DFT results

* Gd-Rh compound GdRh (Pm-3m): RPBE longitudinal speed of sound 3.62 km/s, transverse speed of sound 1.70 km/s, Debye temperature 205 K [expt.: Debye temperature 198 K (CsCl type, polycrystal, calorimetric, heat pulse calorimetry)]
* marcasite-type FeSe2 (Pnnm): r²SCAN+D3 longitudinal speed of sound 6.09 km/s, transverse speed of sound 3.81 km/s, Debye temperature 491 K [expt.: Debye temperature 366 K (calorimetric)]